r2SCAN predicts that the (010) surface of Ga4Se3Te3 (Cm, no. 8) (film thickness 4.0 Å) has a surface energy of 0.27 J/m2.
r2SCAN0 gives a neutral O_i center in MgZrGe2O7 (C2, no. 5) (33-atom supercell) a theoretical widest gap near the Fermi level of 4.241 eV, a theoretical gap between filled and empty levels of 4.241 eV, a net spin moment of the cell of 2 μB and a largest spin moment on one atom of 1.493 μB.
LDA gives Ru2NiCuAl2 (P4mm, no. 99) a density of states within about 0.4 eV of the Fermi level of 0.911 states/eV per atom.
LDA predicts that the (11-20) surface of Al4N2PAs (P3m1, no. 156) (film thickness 3.5 Å) (remark: doubtful: it includes the strain energy of another functional's geometry) has a surface energy of 0.44 J/m2.
optB88-vdW gives the (11-20) surface of Hf3NbC2Si2 (P3m1, no. 156) (film thickness 6.4 Å) a density of states within about 0.2 eV of the Fermi level of 0.570 states/eV per atom.
PBEsol gives vanadium substituting for Sn in Zn2SnSe4 (I-4, no. 82) (1-in-5 replacement) a substitution energy of 0.17 eV.
r2SCAN gives a neutral Cu_i center in W2TiMoTe8 (Pmm2, no. 25) (24-atom supercell) a density of states within about 0.4 eV of the Fermi level of 0.285 states/eV per atom.
r2SCAN predicts that PtCu3 (Pm-3m) has a mean Fermi velocity of 5.979 10⁵ m/s.
r2SCAN+D3(BJ) gives an Al_Si center (next to 2 Hf, 2 Mo and 2 Pt) in HfMoPt4Si6 (Pm, no. 6) (1-in-12 replacement) (remark: doubtful: it includes the strain energy of another functional's geometry) a substitution energy of 0.58 eV.
HSE06 predicts that the (101) surface of RhCo (P4/mmm, no. 123) (film thickness 10.5 Å) (remark: doubtful: the run may have ended in a false, metastable or unconverged electronic or spin state) has a density of states within about 0.2 eV of the Fermi level of 0.449 states/eV per atom, a spin polarisation near the Fermi level of -42.95 % and a largest spin moment on one atom of 2.447 μB.
HSE06 predicts that a neutral Si_Au center (site 1 of 3) in La2Au4Al3Si (P-4m2, no. 115) (30-atom supercell, referenced to the pure elements) (remark: doubtful: it includes the strain energy of another functional's geometry) has a defect formation energy of 0.40 eV.
HSE06 predicts that the (001) surface of Mg4CuGa (C2/c) (9.5 Å film) has a density of states within about 0.2 eV of the Fermi level of 0.358 states/eV per atom.
PBEsol predicts that a neutral V_Al center (next to 3 As and 1 Sb) in In5Al2As4Sb3 (Cm, no. 8) (28-atom supercell, referenced to the pure elements) (remark: doubtful: it relaxed to a cell whose proportions differ from the given one's by over 8%) has a defect formation energy of 2.74 eV.
HISS gives the (010) surface of Ag2SnTiS4 (Pmn21) (13.1 Å film) an electron affinity of 4.08 eV.
PBEsol gives a neutral V_In center in La3IrIn3Sn2 (P31m, no. 157) (27-atom supercell) a density of states within about 0.4 eV of the Fermi level of 0.468 states/eV per atom.
PBEsol gives a neutral P_Rh center in MoRhP (Pnma, no. 62) (24-atom supercell, referenced to the pure elements) a defect formation energy of 3.19 eV.
r2SCAN gives a W_Ag center in AgBC4N4 (P-43m, no. 215) (1-in-4 replacement) a net spin moment of the cell of 1 μB and a largest spin moment on one atom of 0.144 μB.
SevenNet-l3i5 (machine-learned potential) predicts that a neutral Pd_Fe center (next to 3 Fe, 8 Ni and 1 Pd) in Fe4PdNi7 (P-1, no. 2) (24-atom supercell, referenced to the pure elements) has a defect formation energy of 0.36 eV.
PBEsol gives a neutral V_Al center in Nb2NiAl3 (P6_3/mmc, no. 194) (36-atom supercell) a density of states within about 0.4 eV of the Fermi level of 0.612 states/eV per atom.
SevenNet-0 (machine-learned potential) predicts that a neutral V_O center (site 2 of 3) in BaZrSiO5 (C2/c, no. 15) (32-atom supercell, referenced to the pure elements) has a defect formation energy of 6.31 eV.
r2SCAN+SOC gives a Cd_In center in Ni3InN (Pm-3m, no. 221) (1-in-8 replacement) a density of states within about 0.4 eV of the Fermi level of 0.443 states/eV per atom.
r2SCAN predicts that the (001) surface of CrBr2 (P42/mnm) (5.6 Å film) has a work function of 5.74 eV.
r2SCAN predicts that the (10-10) surface of Pt2AuSn6 (P-31m, no. 162) (film thickness 11.5 Å) has a mean distance to the nearest neighbour of 2.632 Å, a distance between the film's outermost nuclei of 9.523 Å and a shortest distance between two atoms of 2.592 Å.
r2SCAN+D3(BJ) predicts that Nb6SeS3 (Amm2, no. 38) has a volume of 17.7 Å³/atom.
PBEsol predicts that the (110) surface of Fe5PtPdNi3 (P4mm) (5.5 Å film) has a theoretical band gap of 0.00 eV.
PBEsol gives SrLa4Se5 (I4/mmm) a lowest optical phonon at the zone centre (negative if imaginary) of 35.34 cm⁻¹.
HISS gives NdZnAsO (P4/nmm, no. 129) a net moment of 0.75 μB/atom.
LDA predicts that a B_Ge center in Ca2GeO4 (Fddd, no. 70) (1-in-4 replacement) has a net spin moment of the cell of 1 μB and a largest spin moment on one atom of 0.255 μB.
AM05 predicts that the (001) surface of CaLa4N4 (I4/m, no. 87) (film thickness 10.5 Å) (remark: doubtful: it includes the strain energy of another functional's geometry) has a surface energy of 0.60 J/m2.
HISS predicts that a Ge_Ga center in CaPtPdGa2 (I-4m2, no. 119) (1-in-10 replacement) has a density of states within about 0.4 eV of the Fermi level of 0.376 states/eV per atom.
PET-OMat-S (machine-learned potential) predicts that a Co_Mg center in cubic Mg3N2 (1-in-24 replacement) has a substitution energy of 2.65 eV.
HSE06 gives the (010) surface of Sc2GaAlN4 (C2/m, no. 12) (film thickness 6.1 Å) an electron affinity of 2.06 eV.